Computed values

Al3PSb2 [No. 156]; r2SCAN; unit cell dimension a 4.201 Å; c-axis lattice parameter 20.65 Å
CsRbOsO4 [I-4], Ba substituting for Rb, 1 in 4; r2SCAN; unit cell dimension a 6.624 Å; c-axis lattice parameter 8.314 Å; avg. dopant–NN distance (4 neighbors) 2.590 Å; change in average atomic volume -3.079 %
SbAsTe3 [C2/m], Pb substituting for Sb, 1 in 6; r2SCAN+D3(BJ); unit cell dimension a 14.56 Å; b lattice parameter 4.158 Å; c-axis lattice parameter 10.39 Å; avg. dopant–NN distance (6 neighbors) 3.161 Å; change in average atomic volume -0.496 %
MgCdTe2 [No. 12]; r2SCAN; unit cell dimension a 14.13 Å; b lattice parameter 4.253 Å; c-axis lattice parameter 7.385 Å
Ge7C [Pmm2], P substituting for Ge (site 2 of 5), 7.14% P; r2SCAN; unit cell dimension a 3.851 Å; b lattice parameter 7.688 Å; c-axis lattice parameter 5.290 Å; average distance from the dopant site to its nearest neighbor 1.850 Å; change in average atomic volume -0.842 %
LaAuBi [No. 194], silver atom occupying a gold lattice site (AgAu), 1-in-12 replacement; r2SCAN; unit cell dimension a 4.789 Å; c-axis lattice parameter 17.33 Å; avg. dopant–NN distance (7 neighbors) 3.037 Å; change in average atomic volume 0.130 %
Y2Ir3Ga [No. 166]; r2SCAN; unit cell dimension a 5.546 Å; c-axis lattice parameter 12.06 Å
GeSiCSn [No. 26], antimony atom occupying a tin lattice site (SbSn), 1-in-8 replacement; r2SCAN; unit cell dimension a 3.764 Å; b lattice parameter 6.524 Å; c-axis lattice parameter 5.948 Å; avg. dopant–NN distance (2 neighbors) 2.272 Å; change in average atomic volume 0.684 %